Calculated properties

Formula, Space group, System, Functional, Remark, γ_surf [J/m2]
SrPS4, #2, "(001) slab, d_slab = 14.9 Å", r2SCAN, -, 0.24
Ca-Ag-Ga compound Ca6AgGa5, #65, "(010) slab, d_slab = 23.0 Å", r2SCAN, -, 0.82
PbCdOCl2, #14, "(010) slab, d_slab = 12.1 Å", HSEsol, doubtful: it includes the strain energy of another functional's geometry, 0.19
Al5NP3As, #44, "(010) slab, d_slab = 5.7 Å", r2SCAN, doubtful: it includes the strain energy of another functional's geometry, 1.07